perovskite SrHfO3 with 1 Sc for Hf and 1 Nb for Hf in 8 formula units, lowest arrangement found, stress-free, space group P-1 by HSE06 on r2SCAN+rVV10 geometries (remark: not checked against measurements) => calculated electronic band gap 4.6 eV